Simulation summary

[r²SCAN+rVV10] HgPd2Te3 in P-3m1: cell volume per atom = 24 Å^3/atom
[r²SCAN+rVV10] Na5WO4N in Cmc2_1: cell volume per atom = 13 Å^3/atom
[PBE] Pb2(BO3)Br in P321: cell volume per atom = 22 Å^3/atom
[r2SCAN] BaSrMo2O6 in P4/mmm: cell volume per atom = 13 Å^3/atom
[r²SCAN+rVV10] KMn2SbTe in I4mm: cell volume per atom = 28 Å^3/atom
[r2SCAN] MnFe2CoB4 in Imm2: cell volume per atom = 8 Å^3/atom
[r2SCAN] BaPt3H6 in P6/mmm: cell volume per atom = 14 Å^3/atom
[r²SCAN+U] Co2MnF6 in Cm: cell volume per atom = 12 Å^3/atom
[r2SCAN] Ni2AlSi in P4/mmm: cell volume per atom = 11 Å^3/atom
[r2SCAN] YRhPtSnSi in P4/nmm: cell volume per atom = 19 Å^3/atom
[r²SCAN+rVV10] Cs2Na2ZrTe4 in C222: cell volume per atom = 43 Å^3/atom
[PBE] CaFe2Si2 in I4/mmm: cell volume per atom = 15 Å^3/atom